First-principles data

Within DFT-LDA, Pt4Nb3Ta in Fmm2, orthorhombic (remark: doubtful: it includes the strain energy of another functional's geometry) is found to have an energy of mixing from NbPt and TaPt in the Pmma structure of -2.364 meV/atom.